## Au3SbSe4 (space group No. 215)
GGA-PBEsol results
volume: 22.1 Å³/atom

## ordered AgInS0.5Se1.5 (space group No. 5)
r²SCAN results
volume: 27.1 Å³/atom

## In5GaP5As (space group P3m1), +2% biaxial strain in the (11-20) plane
r²SCAN+SOC results
volume: 25.9 Å³/atom

## Lu4Te3SeS3 (space group C2)
vdW-DF-cx results
volume: 26.1 Å³/atom

## Ti5Pb (space group Cmmm)
BEEF-vdW results
volume: 18.4 Å³/atom

## ordered ScZn0.5Cd0.5Sn (space group No. 38)
PET-MAD-S 1.6 (machine-learned potential) results
volume: 20.8 Å³/atom

## lithium tantalum oxide (Li7TaO6) (space group No. 146)
WC results
volume: 9.4 Å³/atom

## ordered Sn0.25Si0.75 (space group No. 187)
r²SCAN results
volume: 23.5 Å³/atom

## cadmium palladium arsenide (CdPd5As) (space group No. 123)
MACE-MPA-0 (machine-learned potential) results
volume: 16.6 Å³/atom

## Al6P3As2Sb (space group No. 115)
GGA-PBEsol results
volume: 22.5 Å³/atom

## Ti3Si4C7 (space group No. 160)
HSE12s+SOC results
volume: 11.3 Å³/atom

## ordered SnS0.6Te0.4 (space group No. 12)
SevenNet-l3i5 (machine-learned potential) results
volume: 27.6 Å³/atom

## intermetallic MnAu2Ga (space group No. 225), uniaxially strained by -1.2% along [110]
r²SCAN results
volume: 16.4 Å³/atom

## AlScMnS2Se2 (space group No. 1)
GGA-PBEsol results
volume: 24.5 Å³/atom

## intermetallic Pt4Ag3 (space group No. 139)
r²SCAN results
volume: 16.0 Å³/atom

## AgCuB2S2Se2 (space group No. 5)
PET-OMat-S (machine-learned potential) results
volume: 16.8 Å³/atom

## calcium ruthenium silicide (CaRuSi2) (space group No. 123)
PET-OMAD-S (machine-learned potential) results
volume: 16.0 Å³/atom

## ZrKRb2OF5 (space group No. 107)
AM05 results
volume: 19.7 Å³/atom

## RhK2O2F (space group No. 164)
r²SCAN results
volume: 13.9 Å³/atom

## Ti2Li (space group I4/mmm)
GGA-PBEsol results
volume: 17.7 Å³/atom

## InSbTeO6 (space group No. 149)
r²SCAN results
volume: 16.4 Å³/atom

## LaCoIn5 (space group P4/mmm)
optB86b-vdW results
volume: 23.3 Å³/atom

## Zr4CSb2P (space group No. 164)
LAK results
volume: 20.2 Å³/atom

## Zn3SiGe2P6 (space group No. 5)
HSE results
volume: 19.7 Å³/atom